Computed values

## Al2Pd4TiSc [P4/mmm]
PBEsol results
bulk modulus: 159 GPa

## CuRu2Mo [P4/mmm]
PBEsol results
bulk modulus: 277 GPa

## CoHfGe2Si2 [R3m]
SevenNet-l3i5 (machine-learned potential) results
bulk modulus: 131 GPa

## GaAuYCd [F-43m]
HSE06 results
bulk modulus: 80 GPa

## SrBaC2O6 [Pm]
PBEsol results
bulk modulus: 57 GPa

## BaCaAg4Si4 [Cmmm]
HSE06 results
bulk modulus: 72 GPa

## La2AsO2 [I4/mmm]
HSE06 results
bulk modulus: 68 GPa

## Ga4BrCl3 [Cm]
r2SCAN+D3(BJ) results
remark: doubtful: it relaxed to a cell whose proportions differ from the given one's by over 8%
bulk modulus: 19 GPa

## AlGa4TlP6 [P3m1]
GFN1-xTB (tight binding) results
bulk modulus: 62 GPa

## CuZnGe [F-43m]
AM05 results
bulk modulus: 97 GPa

## NbAlO4 [I-4m2]
PBEsol results
bulk modulus: 185 GPa

## Rh3NiSi8 [Pm-3m]
PET-OMAD-S (machine-learned potential) results
bulk modulus: 161 GPa